Simulation summary

Ti5In3 in Cmmm, no. 65, constrained to the Ti5Mg3 lattice by DFT-HSE06 → density of electronic states g(E) within roughly 0.2 eV on either side of the Fermi level 0.602 states/eV per atom
CeAsSb in P4/nmm, no. 129 by DFT (LDA) (remark: doubtful) → density of electronic states g(E) within roughly 0.2 eV on either side of the Fermi level 0.886 states/eV per atom